[r2SCAN+rVV10] Pd6 cluster adsorbed on clean AlN(10-10), energetically preferred flat adsorption geometry: shortest Pd-Pd distance within the cluster = 2.55 Å, shortest distance to a surface N atom = 2.01 Å, net Bader charge on the cluster = -1.43 e, net Hirshfeld spin moment on the cluster = 0.0 μB, adhesion energy against the free cluster frozen in this shape (positive if bound) = 11.60 eV
[DFT-r2SCAN] amorphous In-Ga-Zn oxide (In:Ga:Zn = 2:1:2), O atom (bonded to 2 Ga and 1 Zn; 3.65 Å from the defect) at an O vacancy holding one H (charge +1; as H on metal; the missing O was bonded to 1 In, 1 Ga and 1 Zn; nearest metals Ga at 1.8 Å, Zn at 1.9 Å, In at 2.2 Å, In at 3.5 Å and Ga at 3.5 Å) (remark: such values missed their lab check; a learned potential made the glass): quadrupole coupling C_Q of ¹⁷O = 4.41 MHz, field-gradient asymmetry η = 0.27
[harmonic transition-state theory on r2SCAN+rVV10//rev-vdW-DF2] CH2C(O)O* dissociation to CH2CO* + O* at the (111) surface of copper (remark: the same calculation in rev-vdW-DF2 missed its lab check on barriers): log10 of the forward rate constant in s⁻¹ (200 °C) = 2.1, log10 of the forward rate constant in s⁻¹ (300 °C) = 4.3, log10 of the forward rate constant in s⁻¹ (400 °C) = 5.8, log10 of the backward rate constant in s⁻¹ (300 °C, per site at unit coverages) = 12.9
[DD-PBE0] substitutional N at the O site in a-InGaZnO with In:Ga:Zn = 1:4:1, O site with Ga–O = 1.91 Å, Zn–O = 1.92 Å and In–O = 2.44 Å before defect formation (remark: a learned potential made the glass; not checked against measurements, and a related check on crystals missed; a single hole may be bound too weakly; one site in one model): effective correlation energy U = -0.01 eV
[transition-state theory on rev-vdW-DF2//r2SCAN+rVV10] clean Mo(110) surface, MoCl5 adsorbed on a full inhibitor layer of trimethoxy(phenyl)silane (bound by SiPh(OMe)3 → SiC9H13O3* + ½ H2; 1.3 per nm²), less one molecule per cell,, at a gas pressure of 10 Pa, in a 1.54 nm² simulation cell (remark: not checked against measurements; a better pose may have been missed; the adsorbed precursor is ionized, so this holds only at about one per cell; with estimated vibrations): log10 of the equilibrium fractional coverage by the intact molecule, ignoring reactions (400 °C) = -6.4
[optB88-vdW//r2SCAN+rVV10] amorphous SiO2 surface with an OH density of 4.1 nm⁻², tricarbonyl(trimethylenemethane)ruthenium adsorbed on a full inhibitor layer of butanoic acid (bound by nPrCOOH + OH* → C4H7O2* + H2O; 3.4 per nm²), less one molecule per cell,, simulation cell cross-section 1.45 nm² (remark: not checked against measurements; one patch of a glass that a learned potential made; the slab has a lower form): molecular adsorption energy (negative if bound) = -0.80 eV
[HSE06 on r2SCAN geometries] amorphous In2O3, In atom (bonded to 6 O at 2.03 to 2.36 Å), defect-free, quenched sample 2 (remark: such values missed their lab check, which had only other elements; a learned potential made the glass): quadrupole coupling C_Q of ¹¹⁵In = 184 MHz
[r2SCAN+rVV10 + harmonic transition-state theory on rescaled r2SCAN geometries and vibrations] Ti2AlC [P63/mmc], hydrogen hopping between interstitial positions, quantum tunneling not included, direction of highest diffusivity, lying in the (001) plane, H2 pressure of 1 bar, extrapolated from the dilute limit neglecting compound formation (remark: not checked against measurements; beyond the dilute limit, so only a formal value): log10 of the permeability in atoms/(m s) (100 °C) = 18.1, log10 of the permeability in atoms/(m s) (400 °C) = 18.5
[r2SCAN+rVV10] substrate-free HfO2 film 3 cation layers thick, cut parallel to the (101) plane of the tetragonal P42/nmc crystal, Miller indices referred to a 3.6 × 3.6 × 5.2 Å cell, 4 H2O adsorbed per 45 Å² surface cell on each side (remark: not checked against measurements; it may have no barrier to the lower form; sensitive to the arrangement of H; only metastable; the k-mesh can miss a band edge): ionisation energy (mean of both faces) = 5.82 eV, electron affinity (mean of both faces) = 1.04 eV, calculated band gap (counting any surface states) = 4.8 eV
[rev-vdW-DF2] CHOH* fragmentation step giving CH* + OH* on an Ir(111) slab: C-O distance in the transition state (breaking bond) = 2.06 Å, magnitude of the transition state's imaginary frequency (rigid slab) = 341 cm-1, net Bader charge on the adsorbate in the transition state = -0.47 e, zero-point correction to the forward barrier = -0.08 eV
[rev-vdW-DF2] gaseous Ru(C5H5)2, from the crystal with space group Pnma, 4 formula units per primitive cell: dipole moment = 0.00 D, lowest harmonic wavenumber = 35 cm-1, mean Ru-C bond length = 2.183 Å
[r2SCAN+rVV10 on rescaled rev-vdW-DF2 geometries] W_Si defect 2.6 Å beneath the Si-terminated MnP-type RhSi(011) surface, axis convention b < a < c (remark: the same calculation in rev-vdW-DF2 missed its lab check on pure metals; a whole plane shifted sideways, so it may depend on the slab's size): substitution energy (W taken from solid W, Si returned to solid Si) = 3.02 eV